Computed values

| formula | symmetry | theory | result |
|---|---|---|---|
| rutile germanium oxide | - | DFT-PBE | conduction-band effective mass 0.20 m0 |
| Al2PAs | R-3m | PET-OMat-S (machine-learned potential) | cell volume per atom 17.5 Å³/atom |